trigonal Zn3Ga3Te2SeI3 [#157], on the lattice of Hg3Ga3Te2SeI3; r²SCAN+D3(BJ); calculated band gap 1.55 eV
CaPtMnSi2 [I-4m2]; PBEsol+SOC; calculated band gap 0.00 eV
ZrZnNi4 [F-43m], at 2.5 GPa; HSE12s; calculated band gap 0.00 eV
cubic VRuAs [#216]; vdW-DF-cx; calculated band gap 0.18 eV
KRbAl2Te4 [P2/m]; r²SCAN+D3(BJ); calculated band gap 2.05 eV
MgLa2TiO6 [C2/m], -1.2% uniaxial strain along [001]; LDA; calculated band gap 3.20 eV
tetragonal Sr2ScPO6 [#139], on the lattice of Sr2ScSbO6; HSE06; calculated band gap 4.76 eV
tetragonal BaPt2Li4 [#139]; mBEEF; calculated band gap 0.00 eV